Calculations on Bi2CuLiO2S2 [P-4m2, tetragonal] with rev-vdW-DF2 yield an average electron effective mass of 0.34 mₑ. With DFT (PBEsol), we obtain for Cd3Zn2Se3Te2 [Cm] (-0.75% uniaxial strain along [100]) an average electron effective mass of 0.06 mₑ. Calculations on Pb2SeTe [Cm, monoclinic] with HSE06 hybrid DFT yield an average electron effective mass of 0.19 mₑ. With DFT (PBEsol), we obtain for BiMgKI6 [P312, trigonal] ((0001) biaxial strain, ε = +1.5%) an average electron effective mass of 0.91 mₑ. With r2SCAN+rVV10, we obtain for Sc2Te3 [R-3c] (remark: doubtful) an average electron effective mass of 0.73 mₑ. With r2SCAN meta-GGA, we obtain for Cs2La2TeSe3 [P3m1] (+3% biaxial strain in the (11-20) plane, other dimensions held) (remark: doubtful) an average electron effective mass of 0.65 mₑ. Calculations on ScB6As7 [R3, rhombohedral] with GFN1-xTB (tight binding) (remark: doubtful) yield an average electron effective mass of 3.81 mₑ. Calculations on Al7InP2As6 [Pm, monoclinic] with DFT (PBEsol) yield an average electron effective mass of 0.32 mₑ. With AM05, we obtain for Na2SiMoN4 [I-4, tetragonal] ((001) biaxial strain, ε = +3%) an average electron effective mass of 1.08 mₑ. With rVV10, we obtain for C4H4As8 [P21/c, monoclinic] an average electron effective mass of 0.78 mₑ. With DFT (PBEsol), we obtain for AgYSe2 [C2/m, monoclinic] ((100) biaxial strain, ε = +1.5%) an average electron effective mass of 0.98 mₑ. With HSE06 hybrid DFT, we obtain for GaLuO3 [Pm-3m, cubic] an average electron effective mass of 0.47 mₑ. With LDA (VWN), we obtain for InScYN3 [Imm2, orthorhombic] an average electron effective mass of 0.38 mₑ. Calculations on Yb2O2S [P-3m1, trigonal] (3 GPa) with SG4 (remark: doubtful) yield an average electron effective mass of 0.49 mₑ. Calculations on GaIn3P4 [Amm2, orthorhombic] ((001) biaxial strain, ε = +1.5%) with GLLB-SC yield an average electron effective mass of 0.09 mₑ. Calculations on γ-SeO2 [Pmc21, orthorhombic] ((001) biaxial strain, ε = -1%) with rev-vdW-DF2 yield an average electron effective mass of 1.00 mₑ. With WC, we obtain for AuSr2LiO4 [P4/mmm, tetragonal] ((001) biaxial strain, ε = -1%) an average electron effective mass of 1.06 mₑ. Calculations on Mg2LaTaO6 [R-3] (+2% uniaxial strain along [11-20]) with AM05 (remark: doubtful) yield an average electron effective mass of 1.08 mₑ. With r2SCAN-L, we obtain for Al2ZnSe4 [R-3m, rhombohedral] ((0001) biaxial strain, ε = +3%) an average electron effective mass of 0.18 mₑ. With DFT (PBEsol), we obtain for Sr3V2O8 [C2] (remark: doubtful) an average electron effective mass of 2.03 mₑ. With DFT-LDA, we obtain for Pb3STeSe [C2/m] (+2.4% biaxial strain in the (100) plane, other dimensions held) an average electron effective mass of 0.13 mₑ. Calculations on V2TiSrO8 [P-3m1, trigonal] ((11-20) biaxial strain, ε = +3.6%) with DFT (PBEsol) yield an average electron effective mass of 1.03 mₑ. With HSE06+D3, we obtain for AgNCO [P21/m, monoclinic] (4.5 GPa) an average electron effective mass of 1.62 mₑ. Calculations on CuLiPb2S2F2 [P-4m2, tetragonal] ((001) plane strained biaxially by -3.6%, remaining dimensions unchanged) with HSE06 hybrid DFT yield an average electron effective mass of 0.39 mₑ.